{"formula": "MgCd3Zn4O8", "sg": "R-3m", "xc": "PBEsol", "density [g/cm3]": 7.105, "mean NN distance [Å]": 2.179, "unit cell dimension a [Å]": 6.277, "c [Å]": 15.43, "average distance d_avg from Mg to the 6 nearest atoms [Å]": 2.212, "average distance d_avg from Cd to the 6 nearest atoms [Å]": 2.309}
{"formula": "Sn2Ge3CSi4", "sg": "Cm", "xc": "r2SCAN", "density [g/cm3]": 4.547, "mean NN distance [Å]": 2.284, "unit cell dimension a [Å]": 20.47, "lattice parameter b [Å]": 3.855, "c [Å]": 5.572, "∠(a, c) of the conventional cell [°]": 105.7}